{"compound": "ordered In₀.₅Ga₀.₅As", "space_group": "Pmm2, No. 25", "system": "substitutional S on the As site (S_As) (next to 3 Ga and 1 In), substitution level 1/12", "method": "rVV10", "remark": "doubtful: it includes the strain energy of another functional's geometry", "substitution energy [eV]": -0.31}
{"compound": "CoGa4Al", "space_group": "I4/mcm", "system": "Zn substituting for Al, 1 in 4", "method": "PET-OMat-S (machine-learned potential)", "substitution energy [eV]": 0.34}
{"compound": "CaPtAs (calcium platinum arsenide)", "space_group": "Pmc2₁, No. 26", "system": "substitutional Hf on the Ca site (Hf_Ca) (next to 4 As and 6 Pt), substitution level 1/8", "method": "r2SCAN+rVV10+SOC", "remark": "doubtful: it includes the strain energy of another functional's geometry", "substitution energy [eV]": 1.04}
{"compound": "intermetallic Pt₂Al₃", "space_group": "P3̄m1, No. 164", "system": "substitutional Ti on the Pt site (Ti_Pt), substitution level 1/18", "method": "HSE06", "remark": "doubtful: it includes the strain energy of another functional's geometry", "substitution energy [eV]": 4.29}